First-principles data

We ran PBEsol on a step running parallel to [011] on Al-terminated (100) terraces of NiAl intermetallic in Pm-3m, #221 (unreconstructed, one layer high, from the vicinal (2 -1 1) surface with terraces 4.0 Å wide, second lowest-energy edge termination in PBEsol at midway chemical potentials, whose least coordinated atom is Ni with 8 neighbours, with 1 fewer Al atom per period than the crystal and its terraces would have) (remark: the same calculation in r2SCAN+rVV10 missed its lab check) and found that its step energy per repeat unit at the midpoint of the pure-element chemical potential limits is 521 meV, its step formation energy β per unit length (chemical potentials halfway between the elemental limits) is 128.8 meV/Å, its step formation energy per period in the Ni-rich limit (μ_Ni of pure Ni) is -158 meV and its step formation energy per period in the Al-rich limit (μ_Al of pure Al) is 1201 meV.
We ran rev-vdW-DF2 on Ti on Hf's site in free-standing monolayer 1T-HfS2 (remark: such values missed their lab check) and found that its (+2/0) thermodynamic transition level above the valence band edge is -0.65 eV, its (+2/0) thermodynamic transition level below the conduction band edge is 1.88 eV, its charge-state transition energy E(+2/0) on the absolute vacuum scale is -7.17 eV, its acceptor ionization energy (0/-1) is 1.28 eV, its (0/-1) thermodynamic transition level below the conduction band edge is -0.06 eV and its charge-state transition energy E(0/-1) on the absolute vacuum scale is -5.24 eV.